Calculated properties

| Compound | Symmetry | Theory | Bulk modulus B [GPa] | observed |
|---|---|---|---|---|
| MnCoPd3Cu3 | P-4m2 | SevenNet-l3i5 (machine-learned potential) | 145 | - |
| Bi2O2BrI | P4mm | PBE+D3 | 39 | - |
| GaAs (gallium arsenide) | P63/mmc | PBE | 69 | GaAs (F-43m): bulk modulus = 75.4 GPa (298 K, adiabatic) |
| ordered Zr0.5Ti0.5Si | P21/m | MACE-MPA-0 (machine-learned potential) | 150 | - |
| CoPtNi2 | P2/m | EAM (force field) | 201 | - |
| Au2AgSn | P-6m2 | SevenNet-l3i5 (machine-learned potential) | 71 | - |
| Mg2PBr | P3m1 | PET-MAD-S 1.6 (machine-learned potential) | 51 | - |
| Ba2InTaO6 (barium indium tantalate) | P4/mmm | PBEsol | 151 | - |
| ScInAl2N4 | P3m1 | r2SCAN | 170 | - |
| SnGe2SiO8 | Imm2 | MACE-MPA-0 (machine-learned potential) | 211 | - |
| MgZr3 | Pm-3m | PET-OMat-S (machine-learned potential) | 71 | - |
| Cu (copper) | Fm-3m | PBE | 140 | bulk modulus = 140 GPa (cold-drawn) |
| ordered Mg0.5Zn0.5Se | R3m | PBEsol | 55 | - |
| Co (cobalt) | Fm-3m | PBE | 220 | bulk modulus = 187 GPa (fcc) |
| Zn3Ga2O6 | R3m | SevenNet-l3i5 (machine-learned potential) | 155 | - |
| CdGeNP | P3m1 | PET-OMat-S (machine-learned potential) | 75 | - |
| NiAg | P4/mmm | SevenNet-0 (machine-learned potential) | 129 | - |
| Heusler LiAg2Sn | Fm-3m | PBE | 60 | - |
| Li2SbNbO6 | R-3 | PET-OMat-S (machine-learned potential) | 140 | - |
| Zr2N2ClBr | Pmm2 | PBE+D3(BJ) | 41 | - |
| MgTaO3 | Pm-3m | SevenNet-0 (machine-learned potential) | 198 | - |
| Li3Cl2F | I4/mmm | SevenNet-0+D3(BJ) (machine-learned potential) | 34 | - |
| ZrMoN2 | P-6m2 | MACE-MPA-0 (machine-learned potential) | 316 | - |
| L12 Ni3Ge | - | LDA | 245 | - |
| CaCuS2 | P4/mmm | WC | 71 | - |
| Sc2AlN3 | P-3m1 | PBEsol | 225 | - |
| Pt | Fm-3m | LDA | 307 | bulk modulus = 276 GPa (fcc, 298 K, annealed) |
| CuCoPtNi | Pmmm | PET-OMat-S (machine-learned potential) | 172 | - |
| Li2PbSrH6 | P4/mmm | PET-OMat-S (machine-learned potential) | 46 | - |
| ZrW2TaSi4 | Pm | SevenNet-l3i5 (machine-learned potential) | 206 | - |
| cubic cesium lead fluoride | - | PBE | 39 | - |
| InGaAlN3 | Cm | PET-OMat-S (machine-learned potential) | 155 | - |